compound & symmetry & theory & average interband ε₂ between 800 and 2500 nm \\
\hline
monoclinic Al2Au3Pd4 & C2/m & r2SCAN & 29 \\
VPt & P4/mmm & r2SCAN & 31 \\
monoclinic HfSb2Sn4Zr2 & C2 & r2SCAN & 41 \\
ThAu2Ge2 & I4/mmm & r2SCAN & 35 \\
monoclinic Ca2InPSb & P2_1/m & r²SCAN+rVV10 & 17 \\
orthorhombic CuPdPtSe4 & Imma & r2SCAN & 17 \\
Sm5Ge3C & P63/mcm & r2SCAN & 22 \\
β-MoB & Cmcm & r2SCAN & 37 \\
Ca8PtSn2 & C2/m & r2SCAN & 24 \\
Sr2CoZnN & P4/mmm & r2SCAN & 25 \\
orthorhombic Ag2Au3In & Cmmm & r2SCAN & 25 \\
orthorhombic PtRh2V & Amm2 & r2SCAN & 54 \\
orthorhombic Al2Ba3SiSn & Imm2 & r2SCAN & 9.6 \\
tetragonal Cu3Ti2 & P4/nmm & r2SCAN & 28 \\
monoclinic GeTe5Y6 & C2/m & r²SCAN+rVV10 & 13 \\
Hf2TaZn & P4/mmm & r2SCAN & 24 \\
monoclinic IrLa4Sn & C2/c & r2SCAN & 36 \\
hexagonal B4NbY & P6/mmm & r2SCAN & 28 \\
tetragonal B2Ir2LaN & I4/mmm & r2SCAN & 13 \\
YCrB4-type AlB4Yb & - & r2SCAN & 30 \\
tetragonal Ga3Ti2 & P4/m & r2SCAN & 31 \\
tetragonal BiCu2Pd5 & I4/mmm & r2SCAN & 45 \\
ZrTiCSe & P-3m1 & r2SCAN & 34 \\
monoclinic C3Hf2Sc2 & C2/m & r2SCAN & 17 \\